Calculations on monoclinic Al2 Ga4 In1 P4 Sb3 (space group Cm, #8) with HSE06 yield an average distance between Ga and its 4 nearest neighbours of 2.511 Å and an average distance between Al and its 4 nearest neighbours of 2.479 Å.

Calculations on monoclinic Cd3 Ga1 In2 S3 Sb3 (space group Cm, #8) with r2SCAN yield an average distance between Ga and its 4 nearest neighbours of 2.537 Å and an average distance between In and its 4 nearest neighbours of 2.707 Å.

Calculations on AlGaPSb (space group Pmc21) with HSE06 yield an average distance between Ga and its 4 nearest neighbours of 2.536 Å.

Calculations on InGa3As4 (space group Cm) with HSE06 yield an average distance between Ga and its 4 nearest neighbours of 2.476 Å.

Calculations on monoclinic Al2 Ga3 In1 Sb6 (space group Cm, #8) with r2SCAN yield an average distance between Ga and its 4 nearest neighbours of 2.673 Å and an average distance between In and its 4 nearest neighbours of 2.787 Å.

Calculations on monoclinic Ga1 In1 Sb2 Se2 (space group Pm, #6) with r²SCAN+D3(BJ) yield an average distance between Ga and its 4 nearest neighbours of 2.524 Å.

Calculations on monoclinic Al1 Ga1 In1 P1 Te3 (space group Cm, #8) with r2SCAN yield an average distance between Ga and its 4 nearest neighbours of 2.581 Å and an average distance between In and its 4 nearest neighbours of 2.749 Å.

With r2SCAN, we obtain for monoclinic Al1 Ga3 S2 Se4 (space group Cm, #8) an average distance between Ga and its 4 nearest neighbours of 2.398 Å and an average distance between Al and its 4 nearest neighbours of 2.379 Å.

Calculations on InGa3Bi4S4 (space group P1) with r²SCAN+D3(BJ) yield an average distance between Ga and its 4 nearest neighbours of 2.466 Å.